{"formula": "Ti₃NiN", "sg": "Cmcm, no. 63", "xc": "r²SCAN", "bulk modulus [GPa]": 192}